First-principles data

With GGA-PBEsol, we obtain for Sn2AlTaO6 (R-3) (on the lattice of Pb2AlTaO6) a theoretical E_g^dir of 1.913 eV.